r²SCAN run on WTi₃N₆ in P4/nmm finished: atomic volume = 11.7 A^3/atom
r2SCAN+rVV10 run on rock-salt SrTe(100) slab finished: ionization potential (IP) = 4.73 eV
r²SCAN run on LiZn2InTe4 in I-4, (100) surface finished: surface formation energy = 0.57 J m-2
r2SCAN+rVV10 run on SiAs2S5 in C2 finished: mass per unit volume = 2.56 g/cm^3, signed distance to the hull of all other phases (positive above) = 71 meV atom⁻¹, energy of cohesion = 3.61 eV per atom